r2SCAN+rVV10 run on atomic H adsorbed on AlN(0001), with NH2 on three in four of the top Al atoms and NH3 on the rest, coverage 1.00 per nm² (remark: the program warned about an electronic state; a self-trapped state could be lower; the gap nearly closes, so it's sensitive to the cell and method; the slab has an unscreened polarization field) finished: sum of the net atomic Bader charges over the adsorbate = 0.45 e, ΔE_vac on adsorption = -1.64 eV, adsorbate magnetic moment, Hirshfeld spin analysis, magnitude = 0.01 Bohr magnetons